First-principles data

Compound	Symmetry	Theory	ΔE$_{f}$ [eV per atom]
KCr$_{3}$S$_{3}$	P6$_{3}$/m	r2SCAN	-0.98